DFT results

At the DFT (r2SCAN) level, Yb (space group Fm-3m) shows a volume-normalized absorption cross section of a small nanosphere in water (400–700 nm) of 23 μm²/μm³ and a volume-normalized absorption cross section of a small nanosphere in water (700–1350 nm) of 6.7 μm²/μm³.
At the DFT (r2SCAN) level, Rb2Cd3O4 (space group #15) shows an average QTAIM atomic volume of Rb of 25.7 Å³, an average QTAIM atomic volume of Cd of 17.6 Å³ and an average QTAIM atomic volume of O of 16.3 Å³.
According to DFT (r2SCAN), Ta4Nb3Pd (space group #123) has an imaginary part of the interband dielectric function at 3 eV of 15 and an imaginary part of the interband dielectric function at 5 eV of 17.
According to r2SCAN+rVV10 shifted to the HSE06 gap, K2YPuSe4 (space group #10) has a static index of refraction (electronic only) of 2.25, an ε∞ of 5.08, a real part of the complex refractive index at 589 nm of 2.44, a double refraction at long wavelengths of 0.189, a birefringence (λ = 589 nm) of 0.320 and an optical absorption edge at 1 μm⁻¹ (direct transitions only) of 2.21 eV.
According to DFT (r2SCAN), Cu4Hf7S16 (space group #160) has a convex hull distance ΔE_hull of 0.0 meV/atom, a cohesion energy of 5.44 eV/atom, a mass per unit volume of 6.00 g/cm³ and a SOC-corrected formation energy of -1.461 eV/atom.
According to DFT (r2SCAN), Nb12Zn3Sn (space group #47) has a density of states at the Fermi level of 1.06 per eV per atom.
According to DFT (r2SCAN), Y3CrAl3Si2 (space group #189) has a mean Bader effective charge QB of Y of 1.53 e, a mean Bader effective charge QB of Cr of -0.87 e, a mean Bader effective charge QB of Al of 0.33 e and a mean Bader effective charge QB of Si of -2.36 e.
At the DFT (r2SCAN) level, K2Ga2As2O (space group #12) shows a 3p orbital population per K atom (occupied states) of 6.0, a mean energy of the filled potassium 3p states measured from the valence band edge of -14.14 eV, a 4s orbital population per Ga atom (occupied states) of 0.9, a mean energy of the filled gallium 4s states measured from the valence band edge of -6.45 eV, a 4p orbital population per Ga atom (occupied states) of 1.5 and a mean energy of the filled gallium 4p states measured from the valence band edge of -4.48 eV.